Formula, System, Method, Remark, Result
the reaction Ir(EtCp)(cod)* → Ir(cyclo[C(CHCH3)CHCHCHCH])(cod)* + H* on Ir(211) precovered with 7.7 O per nm², "1.82 nm² cell, cod: 1,5-cyclooctadiene", harmonic transition-state theory on r2SCAN+rVV10//rev-vdW-DF2, "the same calculation in rev-vdW-DF2 missed its lab check on clean surfaces' barriers; any barrier to entering the layer is left out; may be too fast, as any rise to the separated fragments isn't counted", "log10 of the reactive uptake coefficient at 300 °C, excluding site blocking by the layer 0.0"
surface reaction (CH3)2NNH2* → CH3N(CH2)NH2* + H* on the (110) face of molybdenum with 1.1 preadsorbed C6H5CH3 per nm², 1.75 nm² cell, harmonic transition-state theory on rev-vdW-DF2, "this method missed its lab check on clean surfaces' barriers; any barrier to entering the layer is left out; may be too fast, as any rise to the separated fragments isn't counted", "log10 of the reactive uptake coefficient at 300 °C, excluding site blocking by the layer 0.0"
CH3CH2OH* → CH3CHOH* + H* on Cp-precovered Ru(0001) (1.9 Cp/nm²), 1.59 nm² cell, harmonic transition-state theory on optB88-vdW//rev-vdW-DF2, the same calculation in rev-vdW-DF2 missed its lab check on clean surfaces' barriers; any barrier to entering the layer is left out, "log10 of the reactive uptake coefficient at 300 °C, excluding site blocking by the layer -4.1"
"dissociation of adsorbed WF6 into adsorbed WF5 and F on H-covered, Si-terminated tetragonal WSi2(112) (7.2 H nm⁻²)", 1.24 nm² cell, harmonic transition-state theory on r2SCAN+rVV10//rev-vdW-DF2, "the same calculation in rev-vdW-DF2 missed its lab check on clean surfaces' barriers; the layer rearranges into a higher form than its reference, and a lower one may exist; any barrier to entering the layer is left out; only an estimate, as no saddle converged; may be too fast, as any rise to the separated fragments isn't counted", "log10 of the reactive uptake coefficient at 300 °C, excluding site blocking by the layer -0.1"
dissociative step H2* → 2 H* on the Rh(211) slab precovered to 2.2 hfac nm⁻², "1.78 nm² cell, hfac: hexafluoroacetylacetonate", harmonic transition-state theory on RPBE//rev-vdW-DF2, the search may have missed a lower arrangement of the layer; any barrier to entering the layer is left out, "log10 of the reactive uptake coefficient at 300 °C, excluding site blocking by the layer -2.9"
decomposition of Si3H8* to SiH3SiH2SiH2* + H* over silicon-terminated TaSi2(10-12) with preadsorbed iodine (6.5 atoms/nm²), 1.53 nm² cell, harmonic transition-state theory on r2SCAN+rVV10//rev-vdW-DF2, "the same calculation in rev-vdW-DF2 missed its lab check on clean surfaces' barriers; the surface itself rearranges; the search may have missed a lower arrangement of the layer; the barrier may be far too high, as the top wasn't joined to the reactant; no saddle, as the path falls straight to the products; further bonds break past the saddle", "log10 of the reactive uptake coefficient at 300 °C, excluding site blocking by the layer -17.8"
SiHCl3* → SiCl3* + H* step on CsCl-type RuSi(110) with Ru/Si termination and a tmm precoverage of 2.1 nm⁻², "0.97 nm² cell, tmm: trimethylenemethane", harmonic transition-state theory on RPBE//rev-vdW-DF2, "a lower path may have been missed; any barrier to entering the layer is left out; may be too fast, as any rise to the separated fragments isn't counted", "log10 of the reactive uptake coefficient at 300 °C, excluding site blocking by the layer -10.8"
reaction Co(iPr-dad)2* → Co(CH3CH(CH3)NCHCNCH(CH3)CH3)(iPr-dad)* + H* on Si-terminated CoSi2(111) precovered with 6.1 Co per nm², "1.49 nm² cell, iPr-dad: 1,4-diisopropyl-1,4-diazabutadiene", harmonic transition-state theory on RPBE//rev-vdW-DF2, "may be too fast, as any rise to the separated fragments isn't counted", log10 of the reactive sticking coefficient at 300 °C -12.0
the reaction ScCp2Cl* → ScCp2* + Cl* on Al/Sc-terminated Al3Sc(111) precovered with 6.9 CH3 per nm², 2.03 nm² cell, harmonic transition-state theory on RPBE//rev-vdW-DF2, "may be too fast, as any rise to the separated fragments isn't counted", "log10 of the reactive uptake coefficient at 300 °C, excluding site blocking by the layer -21.9"
decomposition of MoBr4* to MoBr3* + Br* over silicon-terminated Mo3Si(110) with preadsorbed hydrogen (14.8 atoms/nm²), 1.35 nm² cell, harmonic transition-state theory on r2SCAN+rVV10//rev-vdW-DF2, "the same calculation in rev-vdW-DF2 missed its lab check on clean surfaces' barriers; the layer rearranges into a higher form than its reference, and a lower one may exist; may be too fast, as any rise to the separated fragments isn't counted", "log10 of the reactive uptake coefficient at 300 °C, excluding site blocking by the layer 0.0"
"dissociation of adsorbed SiH3CH3 into adsorbed SiH2CH3 and H on I-covered, Si-terminated tetragonal MoSi2(112) (5.6 I nm⁻²)", 1.24 nm² cell, harmonic transition-state theory on r2SCAN+rVV10//rev-vdW-DF2, "the same calculation in rev-vdW-DF2 missed its lab check on clean surfaces' barriers; the barrier may be far too high, as the path may not begin at the reactant's lowest pose; the surface itself rearranges; the layer rearranges into a higher form than its reference, and a lower one may exist; the search may have missed a lower arrangement of the layer", "log10 of the reactive uptake coefficient at 300 °C, excluding site blocking by the layer -9.0"